Calculations on SnI2 (space group P3m1) (+3.38% shear strain between [0001] and [1-100]) with rVV10 yield an elastic strain energy of 1.200 meV atom⁻¹ and a stress in shear of 0.274 GPa.
With r2SCAN meta-GGA, we obtain for BaRaCaWO6 (space group F-43m, #216) an effective mass of electrons of 0.82 m_e.
Calculations on Hf2ZrTa3Fe6 (space group Cmmm, #65) with DFT (PBEsol) (remark: without LO-TO splitting) yield an ω_max(Γ) of 239 cm⁻¹.
With r2SCAN meta-GGA, we obtain for CsInBr3 (space group Imm2, #44) (-4.5% biaxial strain in the (001) plane, other dimensions held) a calculated band gap E_g of 3.02 eV.